First-principles data

formula	system	functional	remark	⁶⁷Zn quadrupole coupling constant (C_Q) [MHz]
low-density amorphous structure of InGaZnO$_{4}$ at 4.75 grams per cubic centimetre	Zn atom (bonded to 4 O; to 5 O without the defect; 2.49 Å from the defect) at an O vacancy (charge 0; the missing O was bonded to 2 In, 1 Ga and 1 Zn; nearest metals Ga at 2.0 Å, Zn at 2.5 Å, In at 2.6 Å, In at 2.9 Å and Zn at 3.3 Å)	HSE06 on r²SCAN geometries	such values missed their lab check; a learned potential made the glass; the sign means little, as η is near 1	-40.5